Compound	Symmetry	System	Functional	Result
MgZnO₂	No. 122	electrons as charge carriers	r2SCAN + SOC	Seebeck coefficient S at T = 600 K and doping concentration 1e+18 cm⁻³ -432 μV K⁻¹; Seebeck coefficient S at T = 600 K and doping concentration 1e+19 cm⁻³ -240 μV K⁻¹; Seebeck coefficient S at T = 600 K and doping concentration 1e+20 cm⁻³ -85 μV K⁻¹
CdZnS₂	No. 122	electrons as charge carriers	r2SCAN + SOC	Seebeck coefficient S at T = 900 K and doping concentration 1e+18 cm⁻³ -420 μV K⁻¹; Seebeck coefficient S at T = 900 K and doping concentration 1e+19 cm⁻³ -229 μV K⁻¹; Seebeck coefficient S at T = 900 K and doping concentration 1e+20 cm⁻³ -83 μV K⁻¹